{"formula": "Ga3InS6", "sg": "P1", "xc": "r2SCAN", "formation energy [eV/atom]": -0.80}
{"formula": "Zr3ScCo8Al4", "sg": "Pm-3m", "xc": "r2SCAN", "formation energy [eV/atom]": -0.41}
{"formula": "Al4FeSc2Ge2", "sg": "I4/mmm", "xc": "PBEsol", "formation energy [eV/atom]": -0.58}
{"formula": "GaInTe3", "sg": "Cc", "xc": "HSE06", "formation energy [eV/atom]": -0.43}
{"formula": "MnPd5", "sg": "C2/m", "xc": "r2SCAN+rVV10", "remark": "not the ground state", "formation energy [eV/atom]": -0.26}
{"formula": "In2CaSr2As4", "sg": "C2/m", "xc": "HSE06", "formation energy [eV/atom]": -0.94}
{"formula": "In5Rh2Ba", "sg": "Immm", "xc": "r2SCAN", "formation energy [eV/atom]": -0.53}
{"formula": "RuTa2", "sg": "P4/mmm", "xc": "r2SCAN", "formation energy [eV/atom]": -0.31}